At the HSE06 level, Li4CdO3 in R-3m shows a calculated band-gap energy of 4.1 eV.
According to r2SCAN+rVV10, Ge4Te3Se in P2/c has a calculated band-gap energy of 0.3 eV.
According to G0W0 with spin-orbit coupling, ZnInAsTe in R3m has a calculated band-gap energy of 0.9 eV.
At the HSE06 level, CuAlGeS4 in I-4 shows a calculated band-gap energy of 2.9 eV.
At the HSE06 level, Ba4MgSi2N6 in Fddd shows a calculated band-gap energy of 2.6 eV.
According to r2SCAN+rVV10, chalcopyrite MgSnAs2 in I-42d has a calculated band-gap energy of 1.0 eV.
At the evGW0 level, layered hexagonal MgMoN2 shows a calculated band-gap energy of 1.3 eV.
At the r2SCAN+U+rVV10 level, Mn5(TeO3)4Cl2 in P21/c shows a calculated band-gap energy of 2.9 eV.